At the rev-vdW-DF2 level, Al(N(CH3)2)2(EtCp) adsorbed on Al/Ru-terminated RuAl(110) (remark: an adsorbate's ring lies on the surface, and has nearly left its metal) shows a d_max(Al-N) within the adsorbate of 1.91 angstrom and a C–N bond length in the adsorbate of 1.47 angstrom.